Computed values

crystal & symmetry & case & theory & remark & result & measured \\
\hline
Ba4MnZn3Ge4 & I-42m & - & MS2 & doubtful: it includes the strain energy of another functional's geometry & ΔHf -0.47 eV per atom & - \\
Mg2Zr2Al & I4/mmm & - & rev-vdW-DF2 & - & average volume per atom 20.9 Å³/atom & - \\
Au2Cu2TiS4 & I-42m & - & DFT (PBEsol) & doubtful & hole eff. mass (directional harmonic avg.) 0.971 m_0 & - \\
TaMo5 & Cmmm & at 10 gigapascals & DFT (r2SCAN) & - & lowest zone-center optical phonon frequency (negative if imaginary) 170.3 cm^-1 & - \\
ZnYSn2 & I4/mmm & - & hybrid DFT (HSE06) & - & density of electronic states g(E) within roughly 0.2 eV on either side of the Fermi level 0.332 states/eV per atom; average Fermi velocity 9.696 10⁵ m/s & - \\
antimony sulfide bromide (SbSBr) & P3m1 & fixed InSBr cell & HSE06+D3(BJ) & - & calculated band gap 1.69 eV & unstrained SbSBr (Pnma): band gap 2.2 eV (single crystal, photoconductivity spectrum) \\
Pb2AlTaO6 & Fm-3m & - & DFT (r2SCAN) & - & hole eff. mass (directional harmonic avg.) 0.464 m_0 & - \\
Ga5InN6 & P3m1 & - & hybrid DFT (HSE06) & - & calculated minimum direct energy gap 1.851 eV & - \\